Simulation summary

According to r2SCAN+rVV10, a free-standing (010) film of 6 cation layers cut from antipolar orthorhombic (Pbca) HfO2 (indexed on a 10.0 × 5.2 × 5.0 Å cell, at +1.5% biaxial strain, bare) (remark: this method missed its lab check) has a change from the bulk in the spacing between cation layers 1 and 2 (counted from the surface, mean of both faces) of -1.1 %, a change from the bulk in the spacing between cation layers 2 and 3 (counted from the surface, mean of both faces) of 2.9 % and a change from the bulk in the spacing between cation layers 3 and 4 (counted from the surface, mean of both faces) of -0.4 %.

At the r2SCAN+rVV10 level, a free-standing (100) film of 6 cation layers cut from θ (C2/m) Al2O3 (indexed on a 11.8 × 2.9 × 5.6 Å cell, 2×1 cell, with 2 HF taken up on each face per 33 Å² cell) (remark: the same calculation in HSE06 missed its lab check; sensitive to the arrangement of H; the k-mesh can miss a band edge) shows an ionisation energy (from the bulk band edge, mean of both faces) of 7.09 eV.

At the r2SCAN meta-GGA level, an As-on-O substitution (AsO) in monoclinic gallium oxide (at the O site with 4 Ga neighbors (average distance 2.01 Å), spin moment 0 μB in the +3 charge state and 1 μB in the +2 charge state, with the +2 charge state in a metastable structure) (remark: it has rearranged away from the named sites; one charge is never the lowest (negative U); from an extrapolated curve; such barriers missed their lab check, and real ones can be far lower) shows a classical capture barrier from the configuration-coordinate curves (electron capture at charge +3) of 0.17 eV and a Marcus capture barrier (electron capture at charge +3) of 0.18 eV.

According to rev-vdW-DF2, TiI₄ on clean C54-TiSi₂(001) (adsorbed without dissociation, 0.64/nm²) (remark: not checked against measurements; partly dissociated, with a bond stretched by over 18%; the thin slab distorts; the surface is metastable, as it has a lower form) has an adsorption energy (negative if bound) of -5.18 eV.

According to r2SCAN+rVV10, a slab model of the monoclinic HfO₂ (1̄11) surface (P21/c, free-standing, 6 cation layers) (bare, doped with 1 Ce for Hf per 44 Å² cell, dopants in the outermost cation layer) (remark: this method missed its lab check) has a segregation energy from the film's middle (negative if favorable) of -1.211 eV per Ce.

At the ωB97M-V//ωB97X-D3(BJ) level, the gas-phase dissociation Hf(NMe2)(OH)⁺ → Hf(OH)⁺ + NMe2 (remark: not checked against measurements; spin-contaminated) shows a dissociation energy at 0 K of 4.10 eV.

At the rev-vdW-DF2 level, HCOOH* → HCOO* + H* on Cp-precovered Mo(110) (2.3 Cp/nm²) (in-plane cell area 1.75 nm²) (remark: this method missed its lab check on clean surfaces' barriers; the clean surface's cell may differ in width) shows an energy of the transition state less that on the clean surface, both relative to the gas of -0.07 eV.

At the LAK on r2SCAN geometries level, a Zn atom (bonded to 5 O at 2.02 to 2.33 Å) in amorphous multicomponent oxide with In, Ga and Zn cations in a mole ratio of 1:1:4 (quenched structure 1, no defects) (remark: such values missed their lab check; a learned potential made the glass) shows a quadrupole coupling C_Q of ⁶⁷Zn of 8.5 MHz.

According to r2SCAN+rVV10, an O atom (bonded to Ru) of intact adsorbed RuO4 on Ir(111)-(2×2) with 0.25 ML of O in fcc sites (coverage = 0.98/nm2) (remark: a bond of the surface opens) has a bond length O-Ru of 1.67 Å and a height above the adsorbate-free surface's top heavy atom of 3.2 Å.

At the RPBE on rescaled PBEsol geometries level, a surface step running in the [011] direction on the (100) facet with aluminum termination of RuAl (ruthenium aluminide) (Pm3̄m) (most stable PBEsol step-edge termination at mid-range chemical potentials (least coordinated atom: Al, CN 6), stoichiometric, without reconstruction, 1 layer high, derived from the (2 1̄ 1) vicinal face with 4.2 Å terraces) (remark: the same calculation in r2SCAN+rVV10 missed its lab check) shows a step formation energy per period of 1192 meV and a step formation energy per length of 279.1 meV/Å.

At the PBE0-D3(BJ)//ωB97X-D3(BJ) level, gaseous OsH2 (name: osmium dihydride) (remark: not checked against measurements) shows a vertical ionization energy of 8.35 eV, an adiabatic ionization energy of 8.34 eV, a vertical electron affinity of 0.72 eV, an adiabatic electron affinity of 1.24 eV and an anion vertical detachment energy of 2.02 eV.

According to HSE06 on r2SCAN geometries, an O atom (bonded to 1 In, 1 Ga and 1 Zn; 2.84 Å from the defect) at an O vacancy (charge 0; the missing O was bonded to 3 In and 1 Zn; nearest metals In at 1.7 Å, Zn at 1.7 Å, In at 2.3 Å, In at 2.6 Å and Ga at 3.6 Å) in amorphous InGaZnO₄ (a-InGaZnO₄) (remark: such values missed their lab check; a learned potential made the glass) has a quadrupole coupling C_Q of ¹⁷O of 5.33 MHz.

At the rev-vdW-DF2 level, P in place of one Cu atom 2.1 Å below the Cu(111) surface (remark: this method missed its lab check on pure metals) shows a substitution energy (P taken from gaseous PH3 minus 3/2 H2, Cu returned to solid Cu) of -0.16 eV and a segregation energy (from the like site 4.1 Å deep, negative if this site is favored) of 0.01 eV.

According to B2GP-PLYP-D3(BJ)//ωB97X-D3(BJ), the gas-phase dissociative ionization e⁻ + AlMe2(SiH3) → AlMe(SiH3)⁺ + CH3 + 2 e⁻ (remark: not checked against measurements) has a thermochemical threshold energy at 0 K of 9.50 eV.

According to vdW-DF2, RuCp2 adsorbed on Ru(0001), with a quarter layer of O in hcp hollows (2×2) (adsorbed without dissociation, 0.99/nm²) (remark: not checked against measurements) has an adsorption energy (negative if bound) of -0.60 eV.

According to r2SCAN+rVV10, an isolated Fe atom on free-standing Stone-Wales-defected graphene (at the top of the penetration barrier) has a distance from the sheet's mid-plane of 1.10 Å, a Bader charge of Fe of 0.75 e, a Hirshfeld moment of Fe of 0.00 μB, a net spin moment of 0 μB, a shortest Fe-C distance of 1.71 Å and a deformation energy of the sheet of 7.13 eV.